formula	space group	case	method	remark	result
hexagonal Ru	#194	in shear on (11-20) along [0001], other stresses relaxed	DFT (r2SCAN)	past the first instability in r2SCAN	energy increase ΔE relative to the unsheared crystal at 14% shear strain 141.9 meV per atom; energy increase ΔE relative to the unsheared crystal at 17.5% shear strain 202.9 meV per atom; energy increase ΔE relative to the unsheared crystal at 19.2% shear strain 233.0 meV per atom; energy increase ΔE relative to the unsheared crystal at 21% shear strain 261.2 meV per atom
rhombohedral GeTe	#160	polar rhombohedral structure, in compression along [10-10], other stresses relaxed	DFT (r2SCAN)	past the first instability in r2SCAN	deformation energy (20% compressive strain) 198.6 meV per atom; deformation energy (21% compressive strain) 218.6 meV per atom; deformation energy (21.7% compressive strain) 232.2 meV per atom; deformation energy (22% compressive strain) 238.9 meV per atom; deformation energy (22.5% compressive strain) 248.8 meV per atom; deformation energy (23% compressive strain) 258.5 meV per atom
W	#229	ordered substitutional alloy with Pb occupying 1/16 of the W sites, neutral W15Pb cell of symmetry Pm-3m, in tension along [100], other stresses relaxed	DFT (r2SCAN)	-	stored elastic energy at 1% elongation 1.7 meV per atom; stored elastic energy at 2.5% elongation 10.4 meV per atom; stored elastic energy at 5% elongation 38.6 meV per atom; stored elastic energy at 7.5% elongation 79.7 meV per atom; stored elastic energy at 10% elongation 128.5 meV per atom; stored elastic energy at 12.5% elongation 180.2 meV per atom
SiC	P63mc	6H polytype, in shear on (10-10) along [-12-10], other stresses relaxed	DFT (r2SCAN)	-	energy increase ΔE relative to the unsheared crystal at 21% shear strain 264.7 meV per atom; energy increase ΔE relative to the unsheared crystal at 24.5% shear strain 346.0 meV per atom; energy increase ΔE relative to the unsheared crystal at 28% shear strain 431.4 meV per atom; energy increase ΔE relative to the unsheared crystal at 31.5% shear strain 517.6 meV per atom; energy increase ΔE relative to the unsheared crystal at 35% shear strain 602.4 meV per atom
rhombohedral Sb<sub>2</sub>Te<sub>3</sub>	#166	tetradymite structure, in tension along [2-1-10], other stresses relaxed	r2SCAN+rVV10	past the first instability in r2SCAN+rVV10	stored elastic energy at 27.5% elongation 232.5 meV per atom
cubic Au	#225	in shear on (111) along [1-10], other stresses relaxed	DFT (r2SCAN)	-	energy increase ΔE relative to the unsheared crystal at 9.4% shear strain 4.6 meV per atom; energy increase ΔE relative to the unsheared crystal at 10.5% shear strain 5.3 meV per atom; energy increase ΔE relative to the unsheared crystal at 14% shear strain 7.4 meV per atom
tetragonal Ti<sub>2</sub>N	#136	anti-rutile-type structure, in tension along [001], other stresses relaxed	DFT (r2SCAN)	-	stored elastic energy at 30% elongation 667.1 meV per atom; stored elastic energy at 32.5% elongation 737.8 meV per atom; stored elastic energy at 35% elongation 807.2 meV per atom
MgAl2O4	Fd-3m	spinel structure, in tension along [110], other stresses relaxed	DFT (r2SCAN)	past the first instability in r2SCAN	stored elastic energy at 32.5% elongation 386.0 meV per atom; stored elastic energy at 35% elongation 425.3 meV per atom; stored elastic energy at 37.5% elongation 464.2 meV per atom; stored elastic energy at 40% elongation 502.4 meV per atom